First-principles data

According to HSE, a (010) thin film of CdGeN2 (about 14 Å thick (on the ordered crystal's own axes)) has an ionisation energy of 6.47 eV.
According to GGA-PBEsol, a Zr-on-Ti substitution (Zr(Ti)) (site 2 of 3) in Ti3VO6 (Pm, monoclinic) (1 in 9) has a lattice parameter along the a axis of 4.974 Å, a b-axis length of 2.952 Å, a unit-cell parameter c of 7.414 Å, a mean dopant-site bond length (CN = 6) of 2.134 Å and a volume change per atom of 2.503 %.
At the optB88-vdW level, Ni substituting for Pd in Mg5PdZn2 (Fmmm) (1 in 4) shows a N(E) within ~0.4 eV of E_F of 0.325 states/eV per atom.
At the BLYP level, ScTi2Ir9 (P4/mmm) shows a N(E) within ~0.4 eV of E_F of 0.841 states/eV per atom.
At the GGA-PBEsol level, ordered Mg0.5Hg0.5S (Pna2_1, orthorhombic) shows a bulk modulus B_0 of 58 GPa.
According to r²SCAN, the (010) CuGeNO surface (Pmc2_1, orthorhombic) (13.5 Å film) has an ionisation energy of 5.64 eV.
At the r²SCAN level, Cs2TlAs (P2_1/m, monoclinic) shows a calculated minimum direct band gap of 0.334 eV.
At the HSE level, ScHf2Al3 (Imma, orthorhombic) shows a N(E) within ~0.4 eV of E_F of 0.575 states/eV per atom.
At the r²SCAN+D4 level, a neutral Al-on-Ag antisite in AgCu2Al2 (P4/mbm) (40-atom cell) shows a N(E) within ~0.4 eV of E_F of 0.270 states/eV per atom.
According to GGA-PBEsol, the (10-10) Mn5Ni surface (P-62m, hexagonal) (14.8 Å film) (remark: doubtful) has a nearest-neighbor distance averaged over all atoms of 2.393 Å, a geometric slab thickness excluding atomic radii of 13.88 Å and a minimum nearest-neighbour distance of 2.365 Å.
According to PBEsol+D3(BJ), a C-on-N substitution (CN) (site 7 of 8) in ordered In0.125Ga0.875N (Pm, monoclinic) (1 in 16) (remark: doubtful: it includes the strain energy of another functional's geometry) has a substitutional energy of 3.99 eV.
At the LDA level, Zn substituting for Cu in ZrCuSi (Pnma) (1 in 8) shows a N(E) within ~0.4 eV of E_F of 0.434 states/eV per atom.
According to LDA, the (100) InGaSSe surface (Pmn2_1, orthorhombic) (5.8 Å film) has an ionisation energy of 5.45 eV.
At the HISS level, the (100) surface of SrAg2GaSi (I4mm) (8.9 Å film) (remark: doubtful: it includes the strain energy of another functional's geometry) shows a surface formation energy of 0.87 J/m^2.
At the r²SCAN level, a Bi-on-Se substitution (BiSe) in a sheet of Si2Se (1 in 16) (remark: doubtful) shows an electron affinity (EA) of 4.62 eV.
At the rMS-RPBEl level, a neutral vacancy on the Ag sublattice (VAg) (site 1 of 2) in Y4Ag3Ga (R-3m, rhombohedral) (32-atom cell, from the pure elements) (remark: doubtful: it includes the strain energy of another functional's geometry) shows a defect formation enthalpy ΔH_f of 1.49 eV.